First-principles data

## amorphous InGaO_x (In/Ga = 2/1), O atom (bonded to 3 In at 2.08 to 2.24 Å), melt-quench model no. 4, without defects
r2SCAN results
remark: such values missed their lab check; a learned potential made the glass
¹⁷O quadrupolar coupling constant C_Q: 5.94 MHz
EFG asymmetry parameter η: 0.57

## a-InGaZnO (In:Ga:Zn = 3:1:1), O atom (of a hydroxyl; neighbours Zn at 2.05 Å (which has 5 O), In at 2.21 Å (5 O), In at 2.50 Å (7 O); H at 0.979 Å; 0.98 Å from the defect) at interstitial H (charge -1; as a hydroxyl; nearest metals Zn at 2.6 Å, In at 2.9 Å, In at 2.9 Å, Ga at 3.0 Å and In at 3.1 Å)
HSE06 on r²SCAN geometries results
remark: such values missed their lab check; a learned potential made the glass; it may ionize in a larger cell; metals trap two of the electrons, and in HSE06 such forms are almost never as stable as charge +1
¹⁷O quadrupolar coupling constant C_Q: -5.60 MHz
EFG asymmetry parameter η: 0.40

## amorphous In₂O₃, O atom (bonded to 4 In; 2.93 Å from the defect) at two interstitial H from a split H2 (charge 0; as one H on metal and a hydroxyl; the metals nearest to either H are In at 1.9 Å, In at 2.1 Å, In at 2.6 Å, In at 2.6 Å and In at 3.1 Å)
r2SCAN results
remark: such values missed their lab check; a learned potential made the glass; includes a lasting rearrangement of the glass
¹⁷O quadrupolar coupling constant C_Q: 2.92 MHz
EFG asymmetry parameter η: 0.50

## a-InGaZnO (In:Ga:Zn = 2:1:3), O atom (bonded to 2 In and 2 Zn; 3.06 Å from the defect) at an O vacancy with one H 3.6 Å away (charge -1; as H on metal; the missing O was bonded to 1 In, 2 Ga and 1 Zn; the metals nearest to the vacant site are Ga at 1.3 Å, In at 1.7 Å, Zn at 2.7 Å, Ga at 3.1 Å and Zn at 3.3 Å)
HSE06 on r²SCAN geometries results
remark: such values missed their lab check; a learned potential made the glass; metals trap two of the electrons, and in HSE06 such forms are almost never as stable as charge +1; the sign means little, as η is near 1
¹⁷O quadrupolar coupling constant C_Q: -2.07 MHz

## amorphous In-Ga-Zn oxide (In:Ga:Zn = 2:1:2), O atom (bonded to 1 In, 1 Ga and 2 Zn; 2.48 Å from the defect) at an O vacancy holding one H (charge +1; as H on metal; the missing O was bonded to 1 Ga and 3 Zn; nearest metals Zn at 2.0 Å, Zn at 2.2 Å, Ga at 2.3 Å, Zn at 2.7 Å and Zn at 3.3 Å)
HSE06 on r²SCAN geometries results
remark: such values missed their lab check; a learned potential made the glass
¹⁷O quadrupolar coupling constant C_Q: 3.22 MHz

## a-InGaZnO (In:Ga:Zn = 1:4:1), O atom (bonded to 1 In and 2 Ga; 3.62 Å from the defect) at interstitial H (charge +1; as a hydroxyl; nearest metals Ga at 2.4 Å, Ga at 2.6 Å, In at 2.6 Å, Zn at 2.8 Å and In at 3.3 Å)
r2SCAN results
remark: such values missed their lab check; a learned potential made the glass; includes a lasting rearrangement of the glass
¹⁷O quadrupolar coupling constant C_Q: 5.26 MHz
EFG asymmetry parameter η: 0.34

## a-InGaZnO (In:Ga:Zn = 1:3:6), O atom (bonded to 2 Ga and 1 Zn at 1.84 to 2.01 Å), melt-quench model no. 5, without defects
r2SCAN results
remark: such values missed their lab check; a learned potential made the glass
¹⁷O quadrupolar coupling constant C_Q: 5.43 MHz
EFG asymmetry parameter η: 0.76

## amorphous InZnO_x (In/Zn = 1/3), O atom (bonded to 4 In; 2.74 Å from the defect) at an O vacancy (charge +2; the missing O was bonded to 2 In and 2 Zn; nearest metals Zn at 2.1 Å, Zn at 2.5 Å, In at 2.5 Å, Zn at 2.9 Å and In at 2.9 Å)
r2SCAN results
remark: such values missed their lab check; a learned potential made the glass; includes a lasting rearrangement of the glass
¹⁷O quadrupolar coupling constant C_Q: 2.21 MHz
EFG asymmetry parameter η: 0.82

## amorphous InZnO_x (In/Zn = 2/1), O atom (bonded to 2 In and 2 Zn; 3.92 Å from the defect) at two interstitial H from a split H2 (charge 0; as one H on metal and a hydroxyl; the metals nearest to either H are Zn at 1.8 Å, In at 2.0 Å, Zn at 2.5 Å, In at 2.6 Å and In at 2.6 Å)
LAK on r²SCAN geometries results
remark: such values missed their lab check; a learned potential made the glass
¹⁷O quadrupolar coupling constant C_Q: -3.41 MHz

## amorphous GaZnO_x (Ga/Zn = 2/1), O atom (bonded to 2 Ga and 1 Zn; 3.59 Å from the defect) at an O vacancy (charge 0; the missing O was bonded to 2 Ga and 1 Zn; nearest metals Ga at 1.6 Å, Zn at 1.8 Å, Ga at 2.3 Å, Ga at 2.5 Å and Zn at 3.4 Å)
LAK on r²SCAN geometries results
remark: such values missed their lab check; a learned potential made the glass
¹⁷O quadrupolar coupling constant C_Q: 5.07 MHz

## amorphous Ga-Zn oxide (Ga:Zn = 1:2), O atom (bonded to 2 Ga and 2 Zn at 1.87 to 2.13 Å), defect-free, quenched sample 4
HSE06 on r²SCAN geometries results
remark: such values missed their lab check; a learned potential made the glass
¹⁷O quadrupolar coupling constant C_Q: -1.45 MHz

## a-InGaZnO (In:Ga:Zn = 1:1:2), O atom (bonded to 1 Ga and 3 Zn; 3.16 Å from the defect) at an O vacancy with one H 3.7 Å away (charge -1; as H on metal; the missing O was bonded to 2 Ga and 1 Zn; the metals nearest to the vacant site are Zn at 1.4 Å, In at 1.9 Å, Zn at 2.3 Å, Ga at 3.0 Å and Zn at 3.3 Å)
r2SCAN results
remark: such values missed their lab check; a learned potential made the glass; metals trap two of the electrons, and in HSE06 such forms are almost never as stable as charge +1
¹⁷O quadrupolar coupling constant C_Q: -3.65 MHz
EFG asymmetry parameter η: 0.25

## low-density amorphous InGaZnO₄ (5.53 g/cm³), O atom (neighbours Ga at 1.80 Å (which has 4 O), In at 2.13 Å (5 O), In at 2.20 Å (5 O); 2.74 Å from the defect) at an O vacancy (charge 0; the missing O was bonded to 2 In and 2 Ga; nearest metals Ga at 1.8 Å, In at 1.9 Å, Ga at 2.4 Å, In at 2.6 Å and Ga at 3.4 Å)
r2SCAN results
remark: such values missed their lab check; a learned potential made the glass; the sign means little, as η is near 1
¹⁷O quadrupolar coupling constant C_Q: 5.46 MHz
EFG asymmetry parameter η: 0.87

## amorphous GaZnO_x (Ga/Zn = 5/1), O atom (bonded to 3 Ga; 2.63 Å from the defect) at interstitial H (charge -1; as H on metal; nearest metals Ga at 1.6 Å, Ga at 2.3 Å, Ga at 2.8 Å, Ga at 2.9 Å and Zn at 3.0 Å)
LAK on r²SCAN geometries results
remark: such values missed their lab check; a learned potential made the glass; usually not the lowest form at this charge
¹⁷O quadrupolar coupling constant C_Q: 4.19 MHz

## a-InGaZnO (In:Ga:Zn = 5:1:3), O atom (bonded to 1 In and 2 Ga; 3.13 Å from the defect) at interstitial H (charge +1; as a hydroxyl; nearest metals In at 2.5 Å, Ga at 2.5 Å, Zn at 2.9 Å, In at 2.9 Å and In at 3.1 Å)
r2SCAN results
remark: such values missed their lab check; a learned potential made the glass; includes a lasting rearrangement of the glass
¹⁷O quadrupolar coupling constant C_Q: 5.22 MHz
EFG asymmetry parameter η: 0.51

## amorphous Ga-Zn oxide (Ga:Zn = 1:5), O atom (bonded to 3 Ga at 1.83 to 1.90 Å), defect-free, quenched sample 5
r2SCAN results
remark: such values missed their lab check; a learned potential made the glass
¹⁷O quadrupolar coupling constant C_Q: 5.62 MHz
EFG asymmetry parameter η: 0.17

## amorphous In-Ga-Zn oxide (In:Ga:Zn = 2:1:1), O atom (bonded to 1 Ga and 3 Zn; 3.23 Å from the defect) at interstitial H (charge +1; as a hydroxyl; nearest metals Ga at 2.4 Å, Ga at 2.6 Å, Ga at 2.8 Å, In at 3.1 Å and Zn at 3.1 Å)
LAK on r²SCAN geometries results
remark: such values missed their lab check; a learned potential made the glass
¹⁷O quadrupolar coupling constant C_Q: 2.43 MHz

## amorphous Ga₂O₃, O atom (bonded to 3 Ga; 2.92 Å from the defect) at interstitial H (charge -1; as a hydroxyl; nearest metals Ga at 2.4 Å, Ga at 2.6 Å, Ga at 2.8 Å, Ga at 2.8 Å and Ga at 2.9 Å)
HSE06 on r²SCAN geometries results
remark: such values missed their lab check; a learned potential made the glass; metals trap two of the electrons
¹⁷O quadrupolar coupling constant C_Q: 5.10 MHz

## amorphous In-Ga-Zn oxide (In:Ga:Zn = 3:2:1), O atom (bonded to 1 In, 1 Ga and 1 Zn at 1.84 to 2.13 Å), defect-free, quenched sample 5
r2SCAN results
remark: such values missed their lab check; a learned potential made the glass
¹⁷O quadrupolar coupling constant C_Q: -4.54 MHz
EFG asymmetry parameter η: 0.61

## amorphous In-Ga oxide (In:Ga = 1:1), O atom (bonded to 1 In and 2 Ga; 3.56 Å from the defect) at interstitial H (charge +1; as a hydroxyl; nearest metals Ga at 2.4 Å, Ga at 2.4 Å, In at 2.8 Å, In at 2.9 Å and Ga at 3.0 Å)
LAK on r²SCAN geometries results
remark: such values missed their lab check; a learned potential made the glass; includes a lasting rearrangement of the glass
¹⁷O quadrupolar coupling constant C_Q: 5.30 MHz

## a-InGaZnO (In:Ga:Zn = 2:3:1), O atom (bonded to 3 Ga; 2.97 Å from the defect) at an O vacancy (charge 0; the missing O was bonded to 2 In and 2 Ga; nearest metals Ga at 1.6 Å, In at 2.0 Å, In at 2.2 Å, Ga at 2.2 Å and Zn at 3.5 Å)
LAK on r²SCAN geometries results
remark: such values missed their lab check; a learned potential made the glass
¹⁷O quadrupolar coupling constant C_Q: 4.40 MHz

## amorphous InGaO_x (In/Ga = 1/2), O atom (bonded to 3 Ga at 1.84 to 1.88 Å), melt-quench model no. 4, without defects
r2SCAN results
remark: such values missed their lab check; a learned potential made the glass
¹⁷O quadrupolar coupling constant C_Q: 5.73 MHz
EFG asymmetry parameter η: 0.20

## amorphous GaZnO_x (Ga/Zn = 1/1), O atom (bonded to 2 Ga and 1 Zn at 1.84 to 1.97 Å) (the higher in coupling of 2 such), melt-quench model no. 5, without defects
HSE06 on r²SCAN geometries results
remark: such values missed their lab check; a learned potential made the glass
¹⁷O quadrupolar coupling constant C_Q: 5.09 MHz

## amorphous In-Ga-Zn oxide (In:Ga:Zn = 5:1:6), O atom (bonded to 1 In, 1 Ga and 2 Zn at 1.86 to 2.24 Å), defect-free, quenched sample 5
HSE06 on r²SCAN geometries results
remark: such values missed their lab check; a learned potential made the glass
¹⁷O quadrupolar coupling constant C_Q: -4.11 MHz